LaGd3 [P63/mmc] / r2SCAN+rVV10 / density 7.33 g/cm³ / energy above competing phases 20 meV/atom / cohesive energy 4.26 eV/atom / states at Fermi level 0.66 per eV per atom
K3CaHP2O8 [C2/m, #12] / r²SCAN / density 2.77 g/cm³ / energy above competing phases -28 meV/atom / cohesive energy 4.98 eV/atom
SrAu2F8 [P2/c, #13] / r2SCAN+rVV10 / density 6.34 g/cm³ / cohesive energy 3.59 eV/atom
Rb2Ba22Si8O39 [P4/m, #83] / r²SCAN / density 5.56 g/cm³ / energy above competing phases 14 meV/atom / cohesive energy 5.82 eV/atom
Zn2InAl3Se8 [P-4, #81] / r2SCAN+rVV10 / density 4.64 g/cm³ / energy above competing phases 3 meV/atom / cohesive energy 3.69 eV/atom
SrIr2BeB [P4/mmm, #123] / r²SCAN / density 9.51 g/cm³ / energy above competing phases 6 meV/atom / cohesive energy 5.82 eV/atom / states at Fermi level 0.24 per eV per atom
RbY2InSe4 [R-3m, #166] / r2SCAN+rVV10 / density 4.95 g/cm³ / energy above competing phases 18 meV/atom / cohesive energy 4.64 eV/atom
Cu2SbTe2 [R-3m, #166] / r²SCAN / density 6.24 g/cm³ / energy above competing phases 13 meV/atom / cohesive energy 3.05 eV/atom / states at Fermi level 0.35 per eV per atom
NaTlAgMgSbSe4 [R3m, #160] / r2SCAN+rVV10 / density 5.77 g/cm³ / cohesive energy 3.16 eV/atom
Ni3Pd2Au [P-1] / r²SCAN / density 12.16 g/cm³ / energy above competing phases 52 meV/atom / cohesive energy 4.25 eV/atom / states at Fermi level 0.73 per eV per atom
Sc2WC2Br [P6_3/mmc, #194] / r²SCAN / density 7.38 g/cm³ / cohesive energy 6.24 eV/atom / states at Fermi level 0.269 per eV per atom
FeReO5 [C2/c, #15] / r2SCAN+U+rVV10 / density 5.07 g/cm³ / energy above competing phases 97 meV/atom
LaAc4Mg2AlSi2N10 [P21/m] / r2SCAN+rVV10 / density 7.54 g/cm³ / energy above competing phases 43 meV/atom / cohesive energy 5.69 eV/atom
orthorhombic-I ZrO2 [Pbca, #61] / r²SCAN / density 5.77 g/cm³ / energy above competing phases 9 meV/atom / cohesive energy 7.52 eV/atom [measured: ZrO2 (monoclinic, P21/c): cohesive energy = 7.63 eV per atom (atomization enthalpy at 298 K, thermochemical cycle); ZrO2 (phase not stated): density = 6.1 g/cm³ (structural zirconia ceramic)]
Sr3Hg12TeS14 [C2, #5] / r2SCAN+rVV10 / density 7.01 g/cm³ / energy above competing phases 33 meV/atom / cohesive energy 2.66 eV/atom
NiAs-type TiSb / r²SCAN / density 6.39 g/cm³ / energy above competing phases -54 meV/atom / cohesive energy 4.18 eV/atom / states at Fermi level 0.77 per eV per atom
NaTb2Mg2Zr4B10 [P-3m1, #164] / r2SCAN+rVV10 / density 5.44 g/cm³ / energy above competing phases 35 meV/atom / states at Fermi level 0.24 per eV per atom
Ta9Hg3N4 [P-31m] / r²SCAN / density 15.85 g/cm³ / cohesive energy 6.44 eV/atom / states at Fermi level 0.32 per eV per atom
Sr3GeI2 [C2/m, #12] / r2SCAN+rVV10 / density 4.31 g/cm³ / energy above competing phases -11 meV/atom / cohesive energy 3.49 eV/atom
AlZr2SiTe2 [P-4m2, #115] / r²SCAN / density 5.87 g/cm³ / energy above competing phases 95 meV/atom / cohesive energy 4.82 eV/atom / states at Fermi level 0.26 per eV per atom
TlNbO3 [P4mm, #99] / r2SCAN+rVV10 / density 7.56 g/cm³ / energy above competing phases 44 meV/atom / cohesive energy 5.85 eV/atom
KGaTe2 [C2/c, #15] / r2SCAN+rVV10 / density 4.31 g/cm³ / energy above competing phases 15 meV/atom / cohesive energy 3.06 eV/atom
KAg3Zn2Cl8 [Pmn2_1, #31] / r²SCAN / density 3.50 g/cm³ / energy above competing phases 6 meV/atom / cohesive energy 2.80 eV/atom
Li3Zr2Ir4Te12 [P2/m, #10] / r2SCAN+D4 / density 8.00 g/cm³ / energy above competing phases 36 meV/atom / states at Fermi level 0.21 per eV per atom
Pb2(PO4)Cl [P2_1/c, #14] / r²SCAN / density 6.14 g/cm³ / energy above competing phases 6 meV/atom / cohesive energy 4.67 eV/atom
Co16Al15B [P2/c, #13] / r²SCAN / density 6.33 g/cm³ / cohesive energy 4.71 eV/atom / states at Fermi level 0.176 per eV per atom
In2Ti4N3 [P-3m1, #164] / r²SCAN / density 6.53 g/cm³ / states at Fermi level 0.444 per eV per atom
NaGdO2 [I41/amd] / r²SCAN / density 6.22 g/cm³ / energy above competing phases -117 meV/atom / cohesive energy 5.65 eV/atom
Ti3C2As [P63/mmc] / r²SCAN / density 5.51 g/cm³ / energy above competing phases -5 meV/atom / cohesive energy 6.37 eV/atom / states at Fermi level 0.57 per eV per atom
Nb3PbC2S2 [R-3m, #166] / r²SCAN / density 7.40 g/cm³ / energy above competing phases 37 meV/atom / cohesive energy 6.21 eV/atom / states at Fermi level 0.43 per eV per atom
EuZn7Ni8(CN)32 [C2, #5] / r²SCAN / density 2.31 g/cm³ / energy above competing phases 250 meV/atom / cohesive energy 5.44 eV/atom
Sc6Ta5Re3N16 [Amm2, #38] / GGA-PBEsol / density 10.08 g/cm³ / energy above competing phases -64 meV/atom / states at Fermi level 0.00 per eV per atom